Simulation summary

Hf3ZrTaS10 (space group P3m1), substitutional niobium impurity at the hafnium site (site 2 of 3), 1 in 9 / rVV10 / lattice constant a 3.607 Å / lattice constant c 29.30 Å / mean distance from the doped site to its 6 nearest neighbours 2.526 Å / change in volume per atom -0.972 %